[r2SCAN+rVV10] Ge(100)-(2×1), with one OH and one H on each dimer, and every OH on the same side of the row, surface O atom (bonded to Ge, and to Si of the adsorbate; level with the adsorbate-free surface's top heavy atom) beside the adsorbed product of the step O-H* + SiH2(NEt2)2 → O-SiH2(NEt2)* + HNEt2, coverage 0.78 per nm² (remark: the product may have lower forms): interatomic distance between bonded O and Ge atoms = 1.80 Å, O–Si bond length to the adsorbate = 1.62 Å